Computed values

formula & space group & system & functional & remark & result \\
\hline
diamond cubic silicon & - & substitutional silver dopant, charge 0, spin 1/2, about Cs symmetry, nucleus: Si with 4 Si at 2.34 to 2.36 Å, 6.73 Å from the atom with the most spin, mean of 3 alike & hybrid DFT (HSE06) & not the lowest state that a search found; not HSE06's ground state; may be spin-contaminated; sensitive to the k-mesh & Voronoi atomic spin population ρ -0.028 electrons; s-projected spin magnetization within the atom's PAW sphere -0.002 electrons; PAW-sphere p spin population of the atom -0.011 electrons; d-projected spin magnetization within the atom's PAW sphere -0.001 electrons \\
monoclinic hafnium dioxide & P2₁/c, monoclinic & complex formed by nitrogen incorporated on the oxygen sublattice and fluorine incorporated on the oxygen sublattice, charge -1, spin 1/2, on the O site with 4 Hf at a mean 2.20 Å and the O site with 3 Hf at a mean 2.08 Å, about C1 symmetry, nucleus: Hf with 7 O at 2.07 to 2.24 Å, 3.19 Å from the atom with the most spin & DD-PBE0 on HSE06 geometries & - & Voronoi atomic spin population ρ 0.172 electrons \\
sapphire (aluminium oxide) & - & lanthanum incorporated on the aluminum sublattice, charge +2, spin 1, about C1 symmetry, nucleus: Al with 6 O at 1.84 to 1.98 Å, 1.88 Å from the atom with the most spin & hybrid DFT (HSE06) & - & Voronoi atomic spin population ρ -0.005 electrons; s-projected spin magnetization within the atom's PAW sphere -0.002 electrons; PAW-sphere p spin population of the atom -0.003 electrons; d-projected spin magnetization within the atom's PAW sphere -0.001 electrons \\
zinc-blende SiGe & - & complex formed by a vacant silicon site and boron incorporated on the germanium sublattice, an ordered alloy, charge -1, spin 1, about C3v symmetry, nucleus: Ge with 3 Si at 2.42 Å, with the most spin, mean of 3 alike & hybrid DFT (HSE06) & the ground state is unsure & Voronoi atomic spin population ρ 0.326 electrons; s-projected spin magnetization within the atom's PAW sphere 0.062 electrons; PAW-sphere p spin population of the atom 0.134 electrons; d-projected spin magnetization within the atom's PAW sphere 0.001 electrons \\
4H-silicon carbide & - & complex formed by an oxygen interstitial defect and an oxygen interstitial defect, 4H polytype, charge -1, spin 1/2, about C1 symmetry, nucleus: Si with 2 O at 1.63 to 1.75 Å and 3 C at 1.87 to 1.95 Å, 1.95 Å from the atom with the most spin & r2SCAN on HSE06 geometries & this charge is never the stable one & Voronoi atomic spin population ρ 0.013 electrons \\
low quartz (silicon dioxide) & - & complex formed by carbon incorporated on the silicon sublattice and boron incorporated on the silicon sublattice, charge 0, spin 1/2, about C1 symmetry, nucleus: Si with 4 O at 1.61 to 1.62 Å, 4.08 Å from the atom with the most spin & DD-PBE0 on HSE06 geometries & - & Voronoi atomic spin population ρ 0.001 electrons \\
β-Si3N4 & P63/m & C on Si's site, charge -1, spin 1/2, about C1 symmetry, nucleus: Si with 4 N at 1.72 to 1.79 Å, 3.0 Å from the atom with the most spin & hybrid DFT (HSE06) & this charge is never the stable one & Voronoi atomic spin population ρ 0.024 electrons; s-projected spin magnetization within the atom's PAW sphere 0.007 electrons; PAW-sphere p spin population of the atom 0.010 electrons; d-projected spin magnetization within the atom's PAW sphere 0.002 electrons \\
disilicon dinitride oxide & Cmc2₁, orthorhombic & silicon–nitrogen divacancy, charge +1, spin 1, about C1 symmetry, nucleus: Si with 1 O at 1.61 Å and 3 N at 1.70 to 1.95 Å, 6.61 Å from the atom with the most spin & hybrid DFT (HSE06) & - & Voronoi atomic spin population ρ 0.012 electrons; s-projected spin magnetization within the atom's PAW sphere 0.001 electrons; PAW-sphere p spin population of the atom 0.002 electrons; d-projected spin magnetization within the atom's PAW sphere 0.002 electrons \\
diamond (carbon) & - & substitutional titanium dopant, charge -1, spin 1/2, about D2d symmetry, nucleus: C with 4 C at 1.49 to 1.56 Å, 2.57 Å from the atom with the most spin, mean of 8 alike & r2SCAN on HSE06 geometries & - & Voronoi atomic spin population ρ 0.014 electrons \\
wurtzite AlN & P63mc & Ge on N's site, charge 0, spin 1/2, about C1 symmetry, nucleus: Al with 4 N at 1.87 to 1.90 Å, 4.83 Å from the atom with the most spin & r2SCAN on HSE06 geometries & - & Voronoi atomic spin population ρ 0.006 electrons \\
zircon-type hafnium orthosilicate & - & vacant oxygen site, charge -3, spin 1/2, about Cs symmetry, nucleus: Si with 3 O at 1.77 to 1.78 Å and 1 Hf at 2.53 Å, 2.53 Å from the atom with the most spin & r2SCAN on HSE06 geometries & the state is in doubt & Voronoi atomic spin population ρ 0.225 electrons \\
HZO & Pc, monoclinic & carbon incorporated on the oxygen sublattice, polar orthorhombic phase, Hf and Zr in alternate (001) planes, charge +3, spin 1/2, on the O site with 2 Hf and 2 Zr at a mean 2.19 Å, about C1 symmetry, nucleus: Hf with 7 O at 2.03 to 2.25 Å, 3.2 Å from the atom with the most spin & PBEsol on HSE06 geometries & - & Voronoi atomic spin population ρ 0.014 electrons \\
A-type lanthanum(III) oxide & - & carbon incorporated on the oxygen sublattice, charge -1, spin 1/2, on the O site with 6 La at a mean 2.73 Å, about D3d symmetry, nucleus: C with 6 La at 2.73 to 2.74 Å, part of the defect and with the most spin & r2SCAN on HSE06 geometries & - & Voronoi atomic spin population ρ 0.793 electrons \\
rutile SnO2 & P42/mnm & Ti on Sn's site, charge +1, spin 1/2, about C2v symmetry, nucleus: Sn with 6 O at 2.02 to 2.20 Å, 2.2 Å from the atom with the most spin, mean of 2 alike & PBEsol on HSE06 geometries & - & Voronoi atomic spin population ρ -0.005 electrons \\